Simulation summary

formula	symmetry	system	lab value	functional	remark	result
TaPtNiCu	I-4m2, #119	-	-	DFT-PBEsol	-	electronic density of states near the Fermi level (within about 0.2 eV) 0.622 states/eV per atom; average Fermi velocity 1.980 10⁵ m/s
Mg<sub>8</sub>La	-	thin (110)-oriented layer, t<sub>film</sub> ≈ 14 Å, surface ∥ parent {100}_cubic, outermost Mg → In	-	DFT (r2SCAN)	-	E<sub>vac</sub> − E<sub>F</sub> 4.10 eV
WRh7	Fm-3m	neutral Rh vacancy (next to 12 Rh), 32-atom cell	-	WC	-	electronic density of states near the Fermi level (within about 0.4 eV) 1.101 states/eV per atom
Mg<sub>4</sub>Cd<sub>4</sub>Zn<sub>8</sub>AsTe<sub>15</sub>	Cm, #8	-	-	DFT (r2SCAN)	-	cell length a 27.06 Å; b-axis lattice constant 8.819 Å; unit-cell edge length c 8.776 Å
PtCu6	R-3m	neutral Pt vacancy, 28-atom cell, Cu-rich	-	SG4	doubtful: it includes the strain energy of another functional's geometry	energy of formation 1.29 eV
InScN2	Pmc21	-	-	DFT-PBEsol	-	V/N 14.8 Å^3/atom
In<sub>3</sub>Ga<sub>3</sub>S<sub>2</sub>Te<sub>4</sub>	Cm, #8	Zn substituting for Ga (site 2 of 3), 1 of 9 replaced	-	DFT (LDA)	-	ΔE<sub>sub</sub> 0.67 eV
TaPtAl	F-43m, #216	neutral Al vacancy defect, 24 atoms per supercell, pure elements as reference	-	DFT-PBEsol	-	energy of formation 4.24 eV
tetragonal perovskite barium titanium oxide	-	-	band gap = 3.4 eV	rVV10	-	calculated largest gap near E<sub>F</sub> 1.875 eV; calculated HOMO-LUMO gap 1.875 eV
MoPt<sub>9</sub>Cu<sub>2</sub>	P4/mmm, #123	neutral Pt vacancy defect (site 3 of 4), calculated in a cell of 48 atoms	-	r2SCAN+D3(BJ)	-	electronic density of states near the Fermi level (within about 0.4 eV) 0.897 states/eV per atom
HfAs	R3m, #160	-	-	r2SCAN+SOC	-	electronic density of states near the Fermi level (within about 0.4 eV) 0.256 states/eV per atom
CoRe2O8	P-3m1	sheet, 1 layer	-	hybrid DFT (HSE06)	-	highest spin moment of any atom 2.724 μ_B
BaPtGa	P4/nmm, #129	(100) surface, 11.6 Å thin film	-	hybrid DFT (HSE06)	-	calculated bandgap 0.00 eV
V<sub>4</sub>InAlC<sub>2</sub>	P-6m2, #187	(11-20) surface, 4.4 Å thin film	-	HSEsol	doubtful: it includes the strain energy of another functional's geometry	specific surface energy 2.51 J/m^2
Ca<sub>2</sub>AgAuPb<sub>4</sub>	P-4m2, #115	-	-	DFT-PBEsol	-	V/N 25.6 Å^3/atom
Ti<sub>4</sub>Ta<sub>2</sub>C<sub>5</sub>	C2/m, #12	(110) surface, 8.8 Å thin film	-	DFT (r2SCAN)	-	electronic density of states near the Fermi level (within about 0.2 eV) 0.495 states/eV per atom